* C38-type AlGeMn, neutral Ge vacancy, 24 atoms per supercell: DFT (PBEsol) DOS near E_F (about ±0.4 eV) 0.482 states/eV per atom, spin polarization ratio near the Fermi energy -24.82 %, total magnetic moment per cell 15.72 Bohr magnetons, largest local spin magnetic moment μ_spin 1.952 Bohr magnetons
* LaSe in Immm: PW91 DOS near E_F (about ±0.4 eV) 0.625 states/eV per atom
* (110) Ir2MgSi surface in Fm-3m, 4.2 Å thick: DFT (PBEsol) surface formation energy 1.61 J/m²
* As2In3Sb in P1, In-site Cd (site 6 of 6), site fraction 1/12: DFT (PBEsol) ΔE_sub 0.58 eV
* SnSiO4 in Pmn21: DFT (r2SCAN) electron effective mass 0.32 m_e
* HfS6SnZr in P3m1, Zr-site Bi, site fraction 1/4: PBE+D3(BJ) a-axis length 3.661 angstrom, c 17.25 angstrom, average distance from the dopant site to its 6 nearest neighbors 2.688 angstrom, change in average atomic volume 1.330 %
* Al2BiLaO6 in R32, Bi-site Mg, site fraction 1/4: DFT (PBEsol) (remark: doubtful) total magnetic moment per cell 0.485 Bohr magnetons, largest local spin magnetic moment μ_spin 0.030 Bohr magnetons
* AlGa3In2N6 in Cm: LAK calculated band gap E_g 1.70 eV
* Cu3Se4Ta in P-43m, Se-site Sb, site fraction 1/16: DFT (PBEsol) ΔE_sub 2.07 eV
* (11-20) AsGaInP surface in P3m1, 6.1 Å thick: DFT (PBE) electron affinity 4.35 eV
* Sc2GaAlN4 in P4/mmm, (110) surface, 6.5 Å film: DFT (PBEsol) electron affinity 3.55 eV
* (010) Ge2IrNi surface in P21/m, 3.6 Å thick: DFT (r2SCAN) (remark: doubtful: it includes the strain energy of another functional's geometry) surface formation energy 1.23 J/m²
* Ti2Zr in P6/mmm: WC DOS near E_F (about ±0.2 eV) 1.086 states/eV per atom, Fermi velocity averaged over the Fermi surface 2.536 10⁵ m/s
* GeAsSe in Pnna, sheet, 3 layers: r2SCAN+D3(BJ) E_vac − E_VBM 5.86 eV
* Ti2NbVGe8 in C222: SevenNet-l3i5 (machine-learned potential) K_0 115 GPa
* α-quartz SiO2 in P3221, (0001) surface, 7.3 Å film: DFT (PBEsol) ⟨d_NN⟩ 1.589 angstrom, slab thickness d between the centres of the outermost atoms 6.443 angstrom, minimum atomic pair distance r_min 1.524 angstrom
* chalcopyrite InLiTe2, neutral Li-on-In antisite, 32 atoms per supercell: DFT (PBEsol) total magnetic moment per cell 0.011 Bohr magnetons, largest local spin magnetic moment μ_spin 0.001 Bohr magnetons
* Cl3K2Na in P-3m1: PET-MAD-S 1.6+D3(BJ) (machine-learned potential) E_f -2.26 eV atom⁻¹
* Ge2Ni2Th in I4/mmm, Ge-site Sb, +0.75% biaxial strain in the (001) plane (indexed on the ordered cell), 10% Sb doping: DFT (PBEsol) DOS near E_F (about ±0.4 eV) 0.574 states/eV per atom
* AgAl5 in P2/m: PET-OMat-S (machine-learned potential) lowest zone-centre optic mode frequency (negative when imaginary) 77.10 1/cm
* S6TiZr2, ultrathin sheet: WC electron affinity 5.56 eV
* (001) B1 HfN surface, 6.7 Å thick: DFT (r2SCAN) DOS near E_F (about ±0.2 eV) 0.286 states/eV per atom
* (001) LuO3Sc surface in C2/m, 5.9 Å thick: DFT (PBE) E_vac − E_VBM 5.99 eV
* FeMoNiPt in P4mm: DFT (PBE) (remark: without LO-TO splitting) top zone-centre optical mode 244 1/cm